DFT-PBEsol predicts that an Au dopant on a Co site (Au<sub>Co</sub>) in Fe<sub>2</sub>CoNi (P4/mmm) (12.5% Au substitution) has a density of states within about 0.4 eV of the Fermi energy of 1.021 states/eV per atom, a spin polarization near E<sub>F</sub> of -30.20 %, a net μ<sub>spin</sub> per cell of 55.85 Bohr magnetons and a max. atomic spin moment m<sub>s</sub> of 2.555 Bohr magnetons.

PET-OMat-S (machine-learned potential) gives the (001) face of Na<sub>2</sub>SO<sub>4</sub>-V (9.3 Å slab) a surface energy of 0.3 J m-2.

r2SCAN+rVV10 predicts that a 2D slab of NbSnS<sub>2</sub>Se<sub>2</sub> (Cm) (layer number N = 1) (remark: doubtful) has a WF of 5.4 eV.

DFT (LDA) predicts that a 2D slab of NbSe<sub>2</sub> (P6<sub>3</sub>/mmc) (3 ML) has a cleaving energy of 0.4 J m-2.

optB88-vdW gives a 2D slab of Sb<sub>2</sub>SeTe<sub>2</sub> (R3m) (layer number N = 1) a cleaving energy of 0.4 J m-2.

DFT-PBE gives a Si dopant on an Al site (Si<sub>Al</sub>) in WOs<sub>2</sub>Al (Fm-3m) (substitution level 1/8) a lattice constant a of 6.160 Å, a ⟨d<sub>NN</sub>⟩ (dopant site, 8-fold coordination) of 2.585 Å and a relative variation of the volume per atom of -0.078 %.

DFT-PBEsol predicts that Li3LaAg4 (Im-3m) (remark: doubtful: the cell and its end members may not have kept one structure) has an excess enthalpy over a mechanical mixture of Pm-3m LiAg and Pm-3m LaAg of 158.9 meV per atom.

PBE+D3(BJ) predicts that Se<sub>8</sub>S (P1) has a volume of 24 Å³ per atom.

r2SCAN+rVV10 predicts that a 2D slab of MoSeTe (P6<sub>3</sub>mc) (2 ML) (remark: doubtful) has an IP of 5.7 eV.

DFT-PBEsol gives ordered InP<sub>0.8</sub>As<sub>0.2</sub> (Cm) a lattice constant a of 7.250 Å, a cell length b of 4.186 Å and a lattice parameter c of 17.26 Å.

DFT-PBE predicts that a (0001) film of Ag (about 12 Å thick, with Au for the outermost Ag) (remark: doubtful) has a WF of 4.9 eV.

DFT (LDA) predicts that Ti<sub>2</sub>ZrCN<sub>2</sub> (P3m1) has a density of states within about 0.4 eV of the Fermi energy of 0.363 states/eV per atom.

AM05 gives a B dopant on a C site (B<sub>C</sub>) (site 4 of 4) in Sn<sub>2</sub>Si<sub>3</sub>C<sub>4</sub>Ge (Cm) (substitution level 1/12) (remark: doubtful: it includes the strain energy of another functional's geometry) a substitution energy E<sub>sub</sub> of -0.4 eV.

DFT-r2SCAN predicts that W<sub>6</sub>C<sub>5</sub> (C2/m) has a lattice constant a of 5.292 Å, a cell length b of 9.181 Å, a lattice parameter c of 5.271 Å, a ρ of 15.99 g/cm³, an average nearest-neighbor distance of 2.149 Å and a conventional unit cell angle β of 109.4 deg.

vdW-DF-cx predicts that a neutral Se-site vacancy (V<sub>Se</sub>) (next to 3 Sn) in SnPtS<sub>2</sub>Se<sub>2</sub> (P3m1) (24-atom cell, chemical potentials of the pure elements) (remark: doubtful: it includes the strain energy of another functional's geometry) has an E<sub>f</sub> of 1.2 eV.

SevenNet-l3i5 (machine-learned potential) predicts that a neutral H interstitial in BiInO3 (R32) (30-atom cell, from the pure elements) has an E<sub>f</sub> of 0.3 eV.